Computed values

Task: estimate the PBE+D3(BJ) result for the copper aluminum iodide CuAlI$_{4}$ in C2/m.
Answer: a-axis length 13.49 Å, lattice parameter b 3.989 Å, lattice constant c 6.921 Å, density ρ 5.419 g cm⁻³, mean NN distance 2.761 Å and β angle of the conventional unit cell 100.2 °

Task: estimate the SevenNet-l3i5 (machine-learned potential) result for Ti$_{3}$CN$_{2}$ in C2/m.
Answer: lowest Γ-point phonon frequency excluding acoustic modes (imaginary reported as negative) 170.7 cm^-1

Q: What does PW91 give for the ordered Cd$_{0.5}$Hg$_{0.5}$S(11$\bar{2}$0) surface in P3m1 (4.2 Å film)?
A: The surface energy σ is 0.25 J/m^2.

Q: What does DFT (PBEsol) give for the Sc$_{2}$OSeTe(11$\bar{2}$0) surface in R3m (5.5 Å film)?
A: The IP is 5.08 eV.

Q: What does DFT (PBE) give for Ga4As3P in P-43m?
A: The volume is 23.0 Å3/atom.

Task: estimate the PET-OMat-S (machine-learned potential) result for the scandium indium aluminum nitride ScIn$_{3}$Al$_{2}$N$_{6}$ in Cm.
Answer: modulus of rigidity (Hill average) 63.86 GPa, isotropic Young's modulus in the Voigt–Reuss–Hill (VRH) scheme 166.4 GPa, Γ-point frequency of the computational cell's topmost phonon branch 693.5 cm^-1, VRH Poisson's ratio 0.303, longitudinal wave velocity of the polycrystalline aggregate 6.549 km/s and transverse acoustic velocity v$_{T}$ in polycrystalline form 3.483 km/s

Task: estimate the r2SCAN+rVV10 result for TiZrSi4 in Pm.
Answer: DOS near E$_{F}$ (about ±0.4 eV) 0.249 states/eV per atom

Task: estimate the PET-MAD-S 1.6 (machine-learned potential) result for HfZr2TiN4 in P4/mmm.
Answer: heat of formation -1.93 eV atom⁻¹

Task: estimate the PET-MAD-S 1.6 (machine-learned potential) result for the (10$\bar{1}$0) surface plane of potassium mercury arsenide K$_{2}$HgAs in P6$_{3}$/mmc (4.5 Å film).
Answer: surface energy σ 0.18 J/m^2

Q: What does PBE+D3(BJ) give for a sheet of SnPtS2Se2 in Pm (1 layer) (remark: doubtful)?
A: The electron effective mass m* is 0.47 mₑ.

Task: estimate the PBEsol+D3 result for a nanosheet of indium telluride InTe in P6$_{3}$/mmc (2 layers).
Answer: IP 4.87 eV

Q: What does SevenNet-0 (machine-learned potential) give for Ge substituting for Al in InGaAlAs3 in Pmm2 (1 in 4)?
A: The substitution energy E$_{sub}$ is 1.10 eV.

Q: What does DFT (PBEsol) give for SnSi$_{4}$C$_{3}$Ge$_{2}$ in I$\bar{4}$m2?
A: The heat of formation is 0.38 eV atom⁻¹.

Task: estimate the PBE+D3 result for AgAu$_{3}$As$_{4}$O$_{12}$ in C2 (remark: doubtful: it includes the strain energy of another functional's geometry).
Answer: AgAsO$_{3}$–AuAsO$_{3}$ mixing energy (C2/c endmembers as reference) 18.21 meV/atom

Q: What does DFT (PBEsol) give for NiRh$_{3}$Cu$_{2}$Al$_{2}$ intermetallic in Fmm2?
A: The mean Rh–neighbor distance (12 nearest neighbors) is 2.627 Å.

Task: estimate the DFT (PBEsol) result for the (001) surface plane of yttrium boride YB$_{12}$ in Fm$\bar{3}$m (3.7 Å film).
Answer: surface energy σ 3.79 J/m^2

Task: estimate the DFT (PBE) result for the rock-salt TiN(001) surface in Fm$\bar{3}$m (6.3 Å film).
Answer: DOS near E$_{F}$ (about ±0.2 eV) 0.391 states/eV per atom

Q: What does DFT (PBEsol) give for the epsilon-Ti$_{2}$N(001) surface (4.6 Å film)?
A: The DOS near E$_{F}$ (about ±0.2 eV) is 1.084 states/eV per atom.

Q: What does DFT-LDA give for Se replacing Cl (Se_Cl) in a sheet of AlCl3 (doped with 16.7% selenium, biaxially strained in-plane by +1%) (remark: doubtful)?
A: The conduction band minimum below the vacuum level is 6.39 eV.

Q: What does SevenNet-l3i5 (machine-learned potential) give for a substitutional selenium impurity at the arsenic site (SeAs) (site 6 of 7) in ordered In$_{0.5}$Al$_{0.5}$As$_{0.875}$Sb$_{0.125}$ in Pm (1 in 14)?
A: The substitution energy E$_{sub}$ is -0.44 eV.

Q: What does DFT-LDA give for As substituting for S in In2Ga2SSe3 in P3m1 (1 in 4) (remark: doubtful: it includes the strain energy of another functional's geometry)?
A: The substitution energy E$_{sub}$ is 1.30 eV.

Q: What does DFT (PBEsol) give for the strontium manganese phosphide SrMn$_{2}$P$_{2}$ in P$\bar{3}$m1?
A: The heat of formation is -0.66 eV atom⁻¹.

Q: What does DFT (PBEsol) give for the (10$\bar{1}$0) surface plane of Ti$_{2}$Ga intermetallic in P6$_{3}$/mmc (15.5 Å film)?
A: The mean NN distance is 2.592 Å, the separation of the film's two opposite outermost atomic planes is 14.23 Å and the closest atom–atom distance is 2.548 Å.

Task: estimate the r2SCAN meta-GGA result for a neutral Ti interstitial in Ti in Fm-3m (27-atom cell).
Answer: DOS near E$_{F}$ (about ±0.4 eV) 1.442 states/eV per atom

Task: estimate the r2SCAN meta-GGA result for Sc$_{3}$B$_{5}$As$_{8}$ in Pm.
Answer: DOS near E$_{F}$ (about ±0.4 eV) 0.248 states/eV per atom

Task: estimate the DFT (PBE) result for the ordered Sn$_{0.5}$Si$_{0.5}$O$_{2}$(100) surface in Pmn2$_{1}$ (4.4 Å film).
Answer: conduction band minimum below the vacuum level 6.62 eV

Task: estimate the DFT (PBEsol) result for the (10$\bar{1}$0) surface plane of molybdenum nitride MoN in P6$_{3}$/mmc (4.9 Å film).
Answer: surface energy σ 2.20 J/m^2

Task: estimate the WC result for the (100) surface of Cu3SbSe4 in I-42m (11.3 Å film) (remark: doubtful: the cell's symmetry or starting geometry may have kept it from a lower structure).
Answer: work function 5.34 eV

Task: estimate the DFT (PBE) result for ordered Zn$_{0.25}$Cd$_{0.75}$O in P$\bar{4}$3m.
Answer: Debye temperature from elastic constants 253.3 K

Task: estimate the r2SCAN meta-GGA result for the ordered Ga$_{0.8}$Al$_{0.2}$P(11$\bar{2}$0) surface in R3m (7.7 Å film).
Answer: IP 5.69 eV

Q: What does DFT (PBE) give for ordered Sn$_{0.5}$Ge$_{0.5}$ in P$\bar{3}$m1?
A: The volume is 30.5 Å3/atom.

Task: estimate the DFT (PBEsol) result for LiSc3 in Immm.
Answer: heat of formation 0.12 eV atom⁻¹